DFT results

formula, system, method, remark, result
"HfO2(-111) (monoclinic, hydroxylated, terminal OH 2.3/nm², bridging OH 2.3/nm²)", "those unreacted O-H bonds that were held in place (4 per cell) around the step O-H* + AlEt3 → O-AlEt2* + C2H6, 1.3 nm² surface cell", finite-field PBEsol, not checked against measurements; the product may have lower forms; each bond is taken as a local mode, "summed infrared intensity of their stretches (after the step, field normal to the surface) 74 km/mol"
otherwise H-terminated Si(001)-2×1, "those unreacted Si-H bonds that were held in place (13 per cell) around the step H2O(g) → OH* + H* (at the two atoms of one dimer (bare Si and bare Ge)), 2.4 nm² surface cell", finite-field PBEsol, not checked against measurements; each bond is taken as a local mode, "summed infrared intensity of their stretches (before the step, field normal to the surface) 168 km/mol"